amorphous SiO2 with a surface OH density of 4.1 nm⁻², etch step (*O)2Si(OH)2 + H2O(g) → (*O)Si(OH)3 + *OH (H2O breaking the Si-O back bond, with a neighbouring group of the surface as the proton's relay; once the site has reacted with 1 H2O), at the Si that starts bonded to O at 1.62, O at 1.63, O at 1.63 and O at 1.64 Å, whose 1.64 Å bond breaks, 1.45 nm² cell
functional: rev-vdW-DF2//r²SCAN+rVV10
remark: r2SCAN+rVV10 missed its lab check on barriers; one patch of a glass that a learned potential made; one site of one small amorphous model; the surface is metastable, as it has a lower form
E(TS) − E(adsorbed reactants): 2.15 eV
energy of the transition state with respect to the infinitely separated reactants: 1.40 eV
reverse barrier: 1.61 eV

cleavage of the Si–O bond in the Al silicate model cluster Si(OH)3-OAl(OH)2(H2O) by aqueous H3PO4, 3 further explicit waters, etchant at 1 mol/L, associative path
functional: PBE0-D3(BJ)/SMD//B3LYP-D4
remark: this method missed its lab check; the metal has fewer neighbors than in many solids, so may react far more easily than its film; the metal may hold too few waters; forms with a further bridge, which can be much lower, were left out
ΔG‡(25 °C, largest rise from reactants or any earlier minimum): 60.8 kJ mol⁻¹
log10 of the pseudo-first-order Eyring rate constant per bond in s⁻¹ at 25 °C and 1 mol/L etchant: 2.1

surface dissociation step AlH2F* + * → AlH2* + F* on Al/Co-terminated CoAl(110)
functional: optB88-vdW//rev-vdW-DF2
remark: the same calculation in rev-vdW-DF2 missed its lab check
activation energy from the adsorbed reactant: 1.27 eV
transition-state energy referenced to the vapour-phase reactant: -1.98 eV

Cl-terminated Si(100)-(2×1) (one Cl per dimer atom), C atom (in C7H6O; bonded to 3 C) of reacted benzaldehyde (inserted into a surface Si-Si bond), coverage 0.85 per nm²
functional: HSE06 ΔSCF on r²SCAN+rVV10 geometries
remark: not checked against measurements; other products may be lower
core-level C 1s binding-energy shift (relative to C bonded to 3 C in gaseous benzaldehyde): -1.12 eV

the reaction MoO(OH)Cl2* → Mo(OH)Cl2* + O* on Mo/N-terminated β-Mo2N(001)
functional: r²SCAN+rVV10//rev-vdW-DF2
remark: the same calculation in rev-vdW-DF2 missed its lab check; the program warned about an electronic state
activation energy from the adsorbed reactant: 1.74 eV

ZnInGaO4 (R3m), tungsten-on-zinc substitution, ordered model, charge +4, no free-carrier scattering, 1e20 defects/cm³, averaged over directions
functional: r²SCAN + T-matrix and Boltzmann transport
remark: this method missed its lab check on dopants that give free carriers; the defect's scattering is probably a little low; the real, disordered material conducts heat much less well
κL at 200 K: 22.6 W/m·K
κL at 400 K: 11.6 W/m·K
κL at 600 K: 8.10 W/m·K

the aqueous cleavage of the Si-O bond of SiH-O at a corner of the cage Si4O6, whose other corners bear H (a cluster model of hydrogen silsesquioxane) by F⁻, 3 further explicit waters, etchant at 1 mol/L, associative path
functional: ωB97M-V/C-PCM//B3LYP-D4
remark: this method missed its lab check; rough, as its top isn't a saddle
ΔG‡(25 °C, largest rise from reactants or any earlier minimum): 46.7 kJ mol⁻¹
log10 of the pseudo-first-order Eyring rate constant per bond in s⁻¹ at 25 °C and 1 mol/L etchant: 4.6

interstitial O near the interface of HfO2/SiO2 on Si(001), 1.1 Å into the amorphous SiO2 from interface 1, the upper (001) face of Si against SiO2, bonded to 2 Si at charge 0, bonded to 2 Si at charge -2
functional: HISS
remark: one site in one model; one charge is only metastable; the defect moves or rebonds away from this site; not converged with the cell's size; its depth differs with its charge; the same calculation in HSE06 missed its lab check
(0/-1) charge transition level above the Si VBM: 6.01 eV
(-1/-2) charge transition level above the Si VBM: -3.52 eV

gaseous Al(SiMe3)Cl2, name: dichloro(trimethylsilyl)aluminium
functional: PBE0-D3(BJ)//ωB97X-D3(BJ)
remark: not checked against measurements
vertical ionization energy: 9.18 eV
IE_ad: 8.37 eV
electron affinity at the fixed neutral geometry: 0.25 eV
adiabatic electron affinity: 1.05 eV
vertical detachment energy of the anion: 1.97 eV

perovskite SrTiO3 with 2 Ta substituting for Ti and 1 Sr vacancy per 8 formula units, lowest arrangement found, stress-free, space group P2, pseudocubic axes a ≤ b ≤ c
functional: DFT-PBEsol
remark: the same calculation in PBEsol on the r2SCAN+rVV10 structure missed its lab check
ion-clamped dielectric constant in the a direction: 5.92
high-frequency dielectric constant along b: 5.99
high-frequency dielectric constant along c: 5.68

non-crystalline HfF4, reaction Hf(acac)2* + F* + Sn(acac)2(g) → Hf(acac)3* + SnF(acac)(g) at a top Hf atom (originally bonded to 6 F), 1.39 nm² cell
functional: RPBE//r²SCAN+rVV10
remark: not checked against measurements; a state may be metastable; crowded by its periodic images; includes a rearrangement of the surface; one site of one small amorphous model
ligand uptake energy (negative = exothermic): 0.94 eV

the gas-phase dissociative electron attachment e⁻ + HNO → NO⁻ + H
functional: r²SCAN-D4//ωB97X-D3(BJ)
remark: not checked against measurements
Eth (thermochemical, 0 K): 1.59 eV

magnesium-doped HfO2, antipolar orthorhombic phase (Pbca), 9.38% of cation sites doped, 4.69% of oxygen sites vacant as compensation, stress-free, one quasi-random Hf29Mg3O61 cell
functional: r²SCAN+rVV10
mean Bader charge on Mg atoms: 1.77 e
mean Bader charge on Hf atoms: 2.72 e
mean Bader charge on O atoms: -1.38 e

the reaction CH2NH* → CHNH* + H* on Al-terminated Al3Ti(110)
functional: optB88-vdW//rev-vdW-DF2
remark: the same calculation in rev-vdW-DF2 missed its lab check
activation energy from the adsorbed reactant: 0.68 eV
transition-state energy referenced to the vapour-phase reactant: -0.96 eV

reaction CoCp(CO)2(g) + 5/2 H2(g) → Co(s) + CH3CHCH2(g) + C2H4(g) + 2 CO(g)
functional: ωB97M(2) with measured sublimation enthalpies
remark: the same calculation in ωB97M-V missed its lab check
ΔHr at 298 K: 2.28 eV

gas-phase dissociative electron attachment e⁻ + Te(OH)(OiPr) → Te(OH) + OiPr⁻
functional: PBE0-D3(BJ)//ωB97X-D3(BJ)
remark: not checked against measurements
Eth (thermochemical, 0 K): 0.69 eV

adsorbed H2 + adsorbed Cl → adsorbed HCl + adsorbed H over Ru(0001)
functional: harmonic transition-state theory on optB88-vdW//rev-vdW-DF2
remark: the same calculation in rev-vdW-DF2 missed its lab check on barriers; probably too high; only an estimate, as no saddle converged
base-10 logarithm of the per-site forward rate constant in s⁻¹ at 200 °C and unit coverages: -0.3
base-10 logarithm of the per-site forward rate constant in s⁻¹ at 300 °C and unit coverages: 2.3
base-10 logarithm of the per-site forward rate constant in s⁻¹ at 400 °C and unit coverages: 4.1
log10 of the reverse rate constant in s⁻¹ at 300 °C, per site at unit coverages: 12.4

β-Si3N4(0001) with 6.0 NH2 and 6.0 NH per nm², etch step (*N)SnF3 + HF(g) → *NH + SnF4(g) (HF breaking the last Sn-N back bond; once the site has reacted with 2 HF; Sn in place of the reacting Si atom; the site also has a dative bond to *NH; the site also has a dative bond to *NH2), 1.50 nm² cell
functional: transition-state theory on HSE06-D3(BJ)//r²SCAN+rVV10 with a ωB97M-V cluster correction
remark: r2SCAN+rVV10 missed its lab check on barriers; the products lie above the transition state
log base 10 of the number of barrier crossings per second per open site from the gas at 250 °C and 1 Torr: -3.3
log base 10 of the number of barrier crossings per second per open site from the gas at 600 °C and 1 Torr: -1.0
log10(k/s⁻¹) for barrier crossing from the adsorbed state at 25 °C: -8.5
log10(k/s⁻¹) for barrier crossing from the adsorbed state at 250 °C: 0.4
log10(k/s⁻¹) for barrier crossing from the adsorbed state at 600 °C: 5.1

MoOBr3* → MoOBr2* + Br* on the Si-terminated tetragonal MoSi2(112) surface
functional: optB88-vdW//rev-vdW-DF2
remark: the same calculation in rev-vdW-DF2 missed its lab check
activation energy from the adsorbed reactant: 0.27 eV

the aqueous cleavage of the Ge-O bond of Ge(OGeH3)(OH)2-OGeH3 (a cluster model of GeO2) by H2O2 (keeping its O-O bond), 3 further explicit waters, etchant at 1 mol/L, associative path
functional: r²SCAN-D4/SMD//B3LYP-D4
remark: this method missed its lab check; the change with temperature is unreliable; a lower path may exist
log10 of the pseudo-first-order Eyring rate constant per bond in s⁻¹ at 80 °C and 1 mol/L etchant: 3.2

the gas-phase dissociative electron attachment e⁻ + Ge(GeH3)Cl3 → GeCl3 + GeH3⁻
functional: B2GP-PLYP-D3(BJ)//ωB97X-D3(BJ)
remark: not checked against measurements
Eth (thermochemical, 0 K): 1.44 eV

a single Cu adatom at a B step (with a triangular microfacet), with In in every second site of its edge, of Cu(111)
functional: transition-state theory on r²SCAN+rVV10
remark: this method missed its lab check on barriers; the adatom is metastable, as it's lower once it enters or rearranges the surface; the added element's arrangement is assumed; only a scale, as the barrier is under 3 kT
rate constant k(25 °C) per path for terrace hops: 2.8e+11 s⁻¹
rate constant k(100 °C) per path for terrace hops: 4.1e+11 s⁻¹
rate constant k(250 °C) per path for terrace hops: 6.5e+11 s⁻¹
rate constant k(400 °C) per path for terrace hops: 8.3e+11 s⁻¹

amorphous In2O3, In atom (bonded to 5 O; 3.44 Å from the defect) at interstitial H (charge +1; as a hydroxyl; nearest metals In at 2.5 Å, In at 2.6 Å, In at 2.9 Å, In at 3.1 Å and In at 3.3 Å)
functional: DFT (r2SCAN)
remark: such values missed their lab check, which had only other elements; a learned potential made the glass; the structure isn't a minimum in HSE06
¹¹⁵In quadrupolar coupling constant C_Q: 163 MHz
EFG asymmetry parameter η: 0.31

fluorinated monoclinic HfO2(-111) surface at a F coverage of 18.3 nm⁻², ligand transfer F* + SiCl4 → Cl* + SiFCl3, which hands Cl to a top Hf atom (originally bonded to 5 F and 3 O), 1.31 nm² cell
functional: r²SCAN+rVV10
remark: other bonds change too; the product has a lower form; the starting site has a lower form; the surface is metastable, as it has a lower form
bond distance of the new Cl–Hf bond in the final state: 2.61 angstrom

clean α-Al2O3(0001), surface Al atom (bonded to 3 O, and to N of the adsorbate; 0.3 Å above the adsorbate-free surface's top heavy atom) beside intact adsorbed pyridine, coverage 0.73 per nm²
functional: r²SCAN ΔSCF on r²SCAN+rVV10 geometries
remark: its calibration, in a metal, may not carry over
BE(Al 2p3/2) relative to E_vac of the surface prior to adsorption (single-line experimental calibration): 78.16 eV

amorphous mixed oxide of indium, gallium and zinc in the atomic proportions 4:1:1, O atom (bonded to 2 In and 1 Ga; 2.55 Å from the defect) at interstitial H (charge -1; as a hydroxyl; nearest metals Ga at 2.3 Å, In at 2.4 Å, In at 2.6 Å, Zn at 2.7 Å and In at 2.7 Å)
functional: DFT (r2SCAN)
remark: such values missed their lab check; a learned potential made the glass; metals trap two of the electrons, and in HSE06 such forms are almost never as stable as charge +1; the sign means little, as η is near 1
nuclear quadrupole coupling constant C_Q of ¹⁷O: 3.48 MHz
EFG asymmetry parameter η: 0.99

C (Fd-3m), under a constant hydrostatic pressure of 4 GPa, in shear on (111) along [11-2], other stresses relaxed, stress and strain counted from the hydrostatic state
functional: DFT-PBEsol
τ_true(γ = 1.4%): 6.95 GPa
τ_true(γ = 3.5%): 17.0 GPa
τ_true(γ = 7%): 32.8 GPa
τ_true(γ = 10.5%): 47.2 GPa
τ_true(γ = 14%): 60.0 GPa
τ_true(γ = 17.5%): 71.2 GPa

the reaction SiCl3CH3* → CH3* + SiCl3* on Si-terminated IrSi(011) (axes b < a < c)
functional: harmonic transition-state theory on RPBE//rev-vdW-DF2
remark: only an estimate, as no saddle converged; the reactant is unbound in this method, so this means little
lg(k_fwd/s⁻¹) at 200 °C: -4.7
lg(k_fwd/s⁻¹) at 300 °C: -1.8
lg(k_fwd/s⁻¹) at 400 °C: 0.3

bare Pt(111) slab, reaction Hf(MeCp)2Me2 → Hf(MeCp)2Me* + Me* (Hf(MeCp)2Me2 = dimethylbis(methylcyclopentadienyl)hafnium), 1.07 nm² cell
functional: rev-vdW-DF2//r²SCAN+rVV10
remark: r2SCAN+rVV10 missed its lab check on barriers; its electronic state is in doubt
energy of the transition state with respect to the separated reactants: -1.44 eV

SiH3 adsorbed on Rh(111) with an Cl precoverage of 6.0 nm⁻², 1.01 nm² cell
functional: RPBE//rev-vdW-DF2
remark: the same calculation in rev-vdW-DF2 missed its lab check on clean surfaces; a bond is so stretched that an adsorbate may be little more than its pieces; an adsorbed state may be short-lived
formation energy with SiH4(g) and H2(g) as reference states: -0.95 eV

the 180° domain wall on (100) in polar orthorhombic (Pca21) Hf0.5Zr0.5O2, with the tetragonal pattern kept and the polar layers in register, cations ordered in planes that alternate along c, at -2% biaxial strain across the polar axis
functional: HSE06 on r²SCAN+rVV10 geometries
remark: not checked against measurements
calculated E_gap (of a single domain, on the supercell's k-mesh): 5.65 eV
calculated E_gap (with the walls, on the supercell's k-mesh): 5.32 eV
VBM energy measured from the VBM of a single domain: 0.18 eV
conduction band offset relative to a single domain: -0.15 eV

Mo growth on Mo(110) by thermal ALD, half-cycle A: MoO2Cl2, half-cycle B: CH3CH2OH, doses: 10 Pa for 2 s then 100 Pa for 10 s, with 5 s purges
functional: a mean-field microkinetic model on r²SCAN+rVV10//rev-vdW-DF2 (worse than guessing on published processes)
remark: this model missed its lab check; saturation is unsure, as dense layers rebuild the surface; no growth of Mo; that may be false, as this functional puts deposition too far uphill
net Mo GPC at 200 °C: 0.00 atoms/nm²